r2SCAN+rVV10 predicts that polar orthorhombic (Pca21) Hf0.5Zr0.5O2 with Ce on 12.5% of the cation sites ((111) film at 0% biaxial strain, one quasi-random Hf14Zr14Ce4O64 cell) (remark: not checked against measurements) has a unit-cell dimension a of 5.283 Å, a cell parameter b of 5.099 Å and a c of 5.129 Å.
DFT-r2SCAN gives the Σ55 (756)[11-2] symmetric tilt grain boundary in fcc Rh a distance from the centre of the largest interstitial void to the nearest atomic nucleus of 2.21 Å.
r2SCAN + SOC predicts that orthorhombic OsY3 (space group Pnma, no. 62) (r2SCAN structure, axes c < a < b) has an areal ballistic conductance for transport normal to the (001) plane of 0.203 ×10¹⁵ S/m², an areal ballistic conductance for transport normal to the (100) plane of 0.179 ×10¹⁵ S/m², an areal ballistic conductance for transport normal to the (010) plane of 0.177 ×10¹⁵ S/m², an areal ballistic conductance for transport normal to the (110) plane of 0.179 ×10¹⁵ S/m², an areal ballistic conductance for transport normal to the (101) plane of 0.199 ×10¹⁵ S/m² and an areal ballistic conductance for transport normal to the (011) plane of 0.193 ×10¹⁵ S/m².
transition-state theory on optB88-vdW//r2SCAN+rVV10 gives the reaction aniline → NHPh* + H* (by N-H scission) on clean Cu(111) surface (0.88 nm² cell, gas at 10 Pa) (remark: r2SCAN+rVV10 missed its lab check on sticking probabilities; assumes that the H is carried off) a log10 of net reaction events per site per second at 150 °C, disregarding competing reactions of -5.7, a log10 of net reaction events per site per second at 250 °C, disregarding competing reactions of -4.7, a log10 of net reaction events per site per second at 350 °C, disregarding competing reactions of -4.0 and a log10 of net reaction events per site per second at 450 °C, disregarding competing reactions of -3.5.
r2SCAN+rVV10 predicts that polar o-HfO2 (101) (bulk Pmn2_1, free-standing slab, 4 cation layers) (indexed on a 3.4 × 5.1 × 3.8 Å cell, bare, faces named by its polarization as cut) (remark: not checked against measurements; the film left that phase as it relaxed, and what it became depends on the search) has an ECN of cation layer 1 from the P+ surface of 4.8, an ECN of cation layer 2 from the P+ surface of 6.1, an ECN of cation layer 3 from the P+ surface of 6.1 and an ECN of cation layer 4 from the P+ surface of 4.8.
PBE0-D3(BJ)//ωB97X-D3(BJ) predicts that dissociative electron attachment to gas-phase CF3CHFCHF2 forming CHF2⁻ and CF3CHF (parent molecule: 1,1,1,2,3,3-hexafluoropropane) (remark: not checked against measurements) has a 0 K thermochemical limit for the reaction of 3.20 eV.
r2SCAN ΔSCF gives an In atom (neighbours O at 2.06, 2.12, 2.13, 2.17 and 2.51 Å; nearest metal In at 3.12 Å; 2.24 Å from the defect) at an O vacancy (charge +2; the missing O was bonded to 4 In; nearest metals In at 2.2 Å, In at 2.5 Å, In at 2.6 Å, In at 2.6 Å and In at 3.7 Å) in a-InGaZnO (In:Ga:Zn = 10:1:1) (remark: not checked against measurements; a learned potential made the glass; without the cell's charged background, about 0.2 eV higher per unit of positive charge) a core-electron binding energy shift ΔCEBE of In 3d from the In mean in the defect-free film of 0.56 eV.
harmonic transition-state theory on optB88-vdW//rev-vdW-DF2 gives SiH2I2* → SiHI2* + H* on C49 TiSi2(021) (Si-terminated, a < c < b setting) (remark: the same calculation in rev-vdW-DF2 missed its lab check on barriers; the surface itself rearranges; it probably has a faster way to split; the saddle is mainly another motion than the bond's breaking; further bonds break past the saddle) a log₁₀(k_−1/s⁻¹), reverse step, per site with θ = 1 for each reacting adsorbate, T = 300 °C of 1.1.
r2SCAN + SOC gives monoclinic Zr7P4 (space group C2/m, no. 12) (r2SCAN structure, axes b < c < a) a mean Fermi velocity vF of 2.61 ×10⁵ m/s.
RPBE-D3//r2SCAN+rVV10 gives HBr adsorbed on amorphous SiO2 with 4.1 F per nm² (coverage 0.69 per nm², intact) (remark: not checked against measurements; one small patch, and a learned potential made the glass; the surface is metastable, as it has a lower form) an E_ads (negative for stable adsorption) of -0.28 eV.
PBEsol on r2SCAN+rVV10 geometries gives a short-circuited LaNiO3(001)/Hf0.5Zr0.5O2(001)/LaNiO3(001) capacitor with a polar Pca2_1 film and NiO2-terminated electrodes (8 cation planes thick, ordered alloy, cubic perovskite LaNiO3 strained to fit the film, abrupt single-domain model, polarization counted from cubic fluorite) (remark: the same calculation in HSE06 missed its lab check; the electrode is strained by up to 6.2%; an electrode reconstructed; a band edge is near the Fermi level in r2SCAN+rVV10, so carriers may spill into the film) an electron barrier height for polarization directed away from the interface of 3.98 eV, an n-type Schottky barrier with polarisation pointing towards the interface of 3.74 eV, a p-type SBH (polarization away from the interface) of 0.06 eV and a Φp (P pointing toward the interface) of 0.30 eV.
rev-vdW-DF2//r2SCAN+rVV10 gives the reaction N-H* + Ru(cymene)(chd) → N-Ru(cymene)(chd·H)* (Ru(cymene)(chd) = (1,3-cyclohexadiene)(p-cymene)ruthenium) at a full inhibitor layer of acetic acid (bound by AcOH + NH2* → C2H3O2* + NH3; 4.3 per nm²), less one molecule per cell, on a-Si3N4 with 4.3 NH2/nm² and 4.3 NH/nm² (1.16 nm² cell) (remark: not checked against measurements; a spectator ligand has slipped on or left its metal; its edge-sharing tetrahedra may be unusually reactive; one patch of a glass that a learned potential made; the slab has a lower form) a reaction energy before product desorption, relative to the separated reactants of 0.51 eV.
DFT (LDA) predicts that Sc-doped layered hexagonal GaN (25% of cation sites, layers held flat) (stress-free, one quasi-random Ga36Sc12N48 cell) has a unit-cell dimension a of 3.388 Å and a c of 4.524 Å.
HSE06 on r2SCAN geometries predicts that an Li atom inserted into amorphous ZrSiO4 (charge +1, Fermi level at mid-gap, mean over cells' lowest sites) (remark: not checked against measurements; a learned potential made the glass) has an E_sol (ref. free Li atom) of -4.61 eV.
r2SCAN+rVV10//rev-vdW-DF2 predicts that the reaction SiBrI* → SiBr* + I* on Si-terminated tetragonal MoSi2(112) (remark: not checked against measurements; the surface itself rearranges) has a reaction energy for separately adsorbed reactants and products of -0.35 eV.
LAK on r2SCAN geometries predicts that a Zn atom (bonded to 3 O; 3.89 Å from the defect) at an O vacancy (charge 0; the missing O was bonded to 2 Ga and 1 Zn; nearest metals Ga at 2.1 Å, Ga at 2.4 Å, Zn at 2.6 Å, In at 3.6 Å and In at 3.6 Å) in InGaZnO4 in a low-density amorphous state at 4.75 g/cm³ (remark: such values missed their lab check; a learned potential made the glass) has a ⁶⁷Zn C_Q of 49.6 MHz.
rev-vdW-DF2 gives B in place of one Si atom 4.9 Å below the Ni/Si-terminated NiSi(111) surface (axes b < a < c) (remark: this method missed its lab check on pure metals) a reaction energy of B-for-Si substitution by BH3 gas, with 3/2 H2(g) and solid Si as by-products of 0.26 eV.
ωB97M-V/SMD//B3LYP-D4 gives the second transition state in the aqueous cleavage of the Si-N bond of SiH3-NHSiH3 (a cluster model of hydrogen-rich nitride or polysilazane) by water (3 further explicit waters, in pure water, associative path; at this point: Si-O forms) a bond order (Wiberg) of the Si–N linkage to the departing fragment of 0.53, an IAO charge on the central Si atom of 0.99 e, an IAO charge on the leaving N of -0.93 e and a Wiberg bond index of the forming Si–O bond of 0.07.
DFT (LDA) predicts that polar o-Hf0.5Zr0.5O2 co-doped on the cation sublattice with Al (12.5%) and Nb (12.5%) (stress-free, one quasi-random Hf12Zr12Al4Nb4O64 cell, single domain, axis 1 the long one and 3 along the polarization as counted from fluorite) (remark: not checked against measurements) has a piezoelectric coefficient e31 of -2.20 C/m², a piezoelectric coefficient e32 of -1.61 C/m², a piezoelectric coefficient e15 of -0.27 C/m² and a piezoelectric coefficient e24 of 1.08 C/m².
HSE06 on r2SCAN geometries gives an H atom (neighbours Zn at 1.78 Å (which has 3 O), In at 1.86 Å (3 O); nearest O at 2.53 and 2.60 Å) at an O vacancy holding two H (charge 0; as two H on metals; the missing O was bonded to 4 In; nearest metals In at 2.3 Å, In at 2.6 Å, In at 2.6 Å, In at 2.8 Å and Zn at 3.0 Å) in amorphous indium zinc oxide with an atomic In:Zn ratio of 1:2 (remark: such values missed their lab check, which had only other elements; a learned potential made the glass) a nuclear quadrupole coupling constant C_Q of ²H of 0.045 MHz and a quadrupolar asymmetry parameter ηQ of 0.79.
DFT-r2SCAN gives the Σ3 (55-1)/(117)[1-10] asymmetric tilt grain boundary in diamond-cubic Ge (remark: may depend on the cell's size) a smallest Ge-Ge interatomic spacing of 2.40 Å.
LC-ωPBE-D3(BJ)/SMD//B3LYP-D4 predicts that the aqueous cleavage of the Si-N bond of Si(NH2)2(OH)-NHSiH3 (a cluster model of silicon nitride) by acetic acid (3 further explicit waters, etchant at 1 mol/L, associative path) (remark: this method missed its lab check) has a Gibbs energy of the seventh transition state relative to the separated reactants (Si-N breaks, 25 °C) of 10.4 kJ/mol and a Gibbs free energy of the product complex relative to the separated reactants at 25 °C of -53.1 kJ mol⁻¹.
DFT-HSE06 predicts that the point defect Cu_{Zn} in wurtzite zinc monoxide (charge 0, spin 1/2, about Cs symmetry, nucleus: Zn with 4 O at 1.96 to 1.99 Å, 3.17 Å from the atom with the most spin) (remark: its structure isn't quite that of the measured centre; the isotropic part lacks core polarization) has an isotropic hyperfine coupling constant of ⁶⁷Zn of -1.25 MHz and a ⁶⁷Zn anisotropic hyperfine constant b (A∥ = a + 2b) of -0.28 MHz.
ωB97M-V/SMD//B3LYP-D4 with no outer waters gives [Fe(OH)4]- (solvent: water) (tetrahedral, sextet) a HOMO energy of -9.892 eV, a lowest unoccupied molecular orbital (LUMO) energy (state may be diffuse) of 0.549 eV, an implicit solvation energy of -297.2 kJ mol⁻¹ and a dipole moment (origin at the center of mass) of 0.10 D.